Calculated properties

* Sn2Ga3CoSc3 (space group P-62m, #189): r²SCAN principal EFG component V_zz at the Sn site -13.9 ×10²¹ V/m², electric field gradient asymmetry η at the tin nucleus 0.00
* Sc2La2Si2O (space group I4/mmm, #139): r²SCAN magnitude of the Sc quadrupole coupling constant 12.6 MHz, highest zero-field quadrupole resonance frequency of the Sc nuclei 2.70 MHz, principal EFG component V_zz at the Si site 0.05 ×10²¹ V/m², electric field gradient asymmetry η at the silicon nucleus 0.00, principal EFG component V_zz at the O site 1.43 ×10²¹ V/m², electric field gradient asymmetry η at the oxygen nucleus 0.00
* ZnFeGe (space group Pmmm, #47): r²SCAN DOS at the Fermi level 0.35 per eV per atom
* C4H10N8O6Sr (space group P-1): r2SCAN+rVV10 mass density 2.18 g cm⁻³
* GaCu4Mn (space group Cmmm, #65): r²SCAN magnitude of the Ga quadrupole coupling constant 5.15 MHz, highest zero-field quadrupole resonance frequency of the Ga nuclei 2.85 MHz
* SrPbZn2O2S2 (space group P3m1): r²SCAN calculated E_g^dir 2.76 eV, bandgap calculated with spin–orbit coupling (SOC) 2.58 eV
* CuPrS2 (space group P21/c, #14): r²SCAN (remark: 4f levels left out) pressure coefficient of the band gap dE_g/dP 5.7 meV/GPa, calculated band gap volume deformation potential -0.44 eV, calculated logarithmic volume derivative of the minimum direct bandgap -0.44 eV, incompressibility K 77.4 GPa
* KCu3O10As2 (space group C2/m, #12): r2SCAN shifted to the HSE06 gap zero-frequency electronic refractive index 2.24, electronic dielectric constant 5.00, refractive index n (λ = 589 nm) 2.53, long-wavelength birefringence 0.471, Δn(589 nm) 0.725, direct absorption onset at α = 1 μm⁻¹ 2.47 eV
* Ba2ZnP2O8 (space group C2/m, #12): r²SCAN G-modulus 23.2 GPa, Young's modulus 62.5 GPa, Poisson's ratio (μ) 0.34, mass density 4.18 g cm⁻³, incompressibility K 65.1 GPa, universal anisotropy 2.7
* Al4Pd3Ir (space group P4/mmm, #123): r²SCAN interband contribution to ε_2 at 0.5 eV 56, interband contribution to ε_2 at 0.75 eV 26, interband contribution to ε_2 at 1 eV 15, interband contribution to ε_2 at 1.25 eV 12, interband contribution to ε_2 at 1.5 eV 8.2, interband contribution to ε_2 at 2 eV 5.9
* Mo5Sc (space group Cmmm, #65): r²SCAN average QTAIM atomic volume of Sc 9.9 Å³, average QTAIM atomic volume of Mo 17.5 Å³
* IrRhSr2N2 (space group Pmmm, #47): HSE calculated electronic band gap 0.00 eV
* UNaK2Te4 (space group P2/m, #10): r2SCAN+rVV10 shifted to the HSE06 gap zero-frequency electronic refractive index 2.68, electronic dielectric constant 7.16, refractive index n (λ = 589 nm) 2.62, long-wavelength birefringence 0.446, Δn(589 nm) 0.711, direct absorption onset at α = 1 μm⁻¹ 1.08 eV
* Sc2Fe5SiB2 (space group Pbam): r²SCAN heat of formation -0.27 eV per atom
* Ru3FeHf4 (space group Pmmm, #47): r²SCAN C11 379 GPa, C12 105 GPa, C13 103 GPa, C22 324 GPa, C23 157 GPa, C33 319 GPa
* Al4Cu3PdY2 (space group P-4m2, #115): r²SCAN occupation n_4d per Y atom 2.1, centre of gravity of the occupied Y 4d states with respect to the Fermi energy -2.13 eV, occupation n_4d per Pd atom 9.3, centre of gravity of the occupied Pd 4d states with respect to the Fermi energy -3.74 eV, occupation n_3d per Cu atom 9.7, centre of gravity of the occupied Cu 3d states with respect to the Fermi energy -3.55 eV
* GaPSe4 (space group I-4, #82): r2SCAN+rVV10 C11 45.7 GPa, C12 3.6 GPa, C13 26.0 GPa, C33 44.6 GPa, C44 29.3 GPa, C66 15.1 GPa
* In2ScKBr6 (space group R-3, #148): HSE calculated electronic band gap 3.58 eV
* WGaBa2O6 (space group R-3m, #166): r2SCAN+U average QTAIM charge of Ba 1.61 e, average QTAIM charge of Ga 1.97 e, average QTAIM charge of W 2.80 e, average QTAIM charge of O -1.33 e
* Be13Zr (space group Fm-3c, #226): r²SCAN color coordinate L* 75, a* value -2, CIE 1976 b* coordinate -1, CIELAB chroma 3
* RhLa2Si3 (space group P6/mmm, #191): r²SCAN principal EFG component V_zz at the Rh site 15.8 ×10²¹ V/m², electric field gradient asymmetry η at the rhodium nucleus 0.00, principal EFG component V_zz at the Si site 1.77 ×10²¹ V/m², electric field gradient asymmetry η at the silicon nucleus 0.89
* AgYTe2O8 (space group I-4, #82): r2SCAN shifted to the HSE06 gap calculated blueshift of the absorption onset from the bandgap 0.60 eV, direct absorption onset at α = 10 μm⁻¹ 3.61 eV, linear absorption coefficient (direct transitions, 589 nm) 0.00 per μm, photovoltaic efficiency limit of a 0.5 μm film from direct optical transitions 7.0 %
* Fe11CrSi4 (space group R-3m, #166): r²SCAN net magnetization 0.00 μB per atom
* Co3Th7 (space group P63mc, #186): r²SCAN incompressibility 74 GPa
* Pt2K3RbAs2 (space group Pm, #6): r2SCAN+rVV10 net spin magnetic moment including spin–orbit interaction 0.90 μB per formula unit
* Y3GeO8H3 (space group P21/m, #11): r2SCAN shifted to the HSE06 gap RI at 589 nm (50° from the c axis) 1.85, index of refraction along b at a wavelength of 589 nm 1.86, refractive index n at 35° from [100] (λ = 589 nm) 1.86
* La2Ni2Ru (space group C2/c): r²SCAN reflectivity (450 nm) 55 %, reflectivity (550 nm) 57 %, reflectivity (633 nm) 58 %, reflectivity (650 nm) 58 %
* InPt7Ca2P3 (space group I-4m2, #119): r²SCAN color coordinate L* 78, a* value 1, CIE 1976 b* coordinate 4, CIELAB chroma 5
* PdSbSe (space group P213): r²SCAN occupation n_4d per Pd atom 9.1, centre of gravity of the occupied Pd 4d states with respect to the Fermi energy -3.60 eV, occupation n_5s per Sb atom 1.8, centre of gravity of the occupied Sb 5s states with respect to the Fermi energy -9.39 eV, occupation n_5p per Sb atom 2.9, centre of gravity of the occupied Sb 5p states with respect to the Fermi energy -3.73 eV
* PtNi2Sb6 (space group P-31m, #162): r²SCAN (remark: metallic, and in good metals electrons carry most of the heat) Pugh's ductility index (B/G) 1.53, longitudinal sound velocity 4.65 km s⁻¹, v_t 2.75 km s⁻¹, average sound velocity 3.05 km s⁻¹, Debye temperature T_D 324 K, glass limit of κ_lat 0.72 W m-1 K-1
* C15H17ClN2 (space group P-1): r2SCAN+rVV10 nearest-neighbour C–H distance 1.08 Å, nearest-neighbour C–N distance 1.16 Å, minimum C–C interatomic distance 1.38 Å, nearest-neighbour C–Cl distance 1.81 Å
* AlZn2La (space group Cmcm, #63): r²SCAN occupation n_3p per Al atom 2.8, centre of gravity of the occupied Al 3p states with respect to the Fermi energy -2.24 eV